Calculated properties

PdNi (R-3m, no. 166) (+1.5% biaxial strain in the (0001) plane, other dimensions held) was studied in MEAM (force field), where its energy relative to the unstrained cell equals 7.598 meV/atom and its mean in-plane stress, positive in tension equals 5.864 GPa.

Within DFT-PBE, ordered Sr0.75Ca0.25Se (Cmmm, no. 65) (-2.4% biaxial strain in the (001) plane) is found to have an energy relative to the unstrained cell of 10.55 meV/atom and a mean in-plane stress, positive in tension of -2.280 GPa.